Simulation summary

Zn2SSe (R3m), (11-20) surface, 5.9 Å film by PET-OMat-S+D3(BJ) (machine-learned potential) => surface formation energy 0.62 J/m^2
body-centered cubic niobium metal, (110) facet, 11.5 Å thick film by optB86b-vdW => electronic DOS in a window of about ±0.2 eV centered on the Fermi energy 1.395 states/eV per atom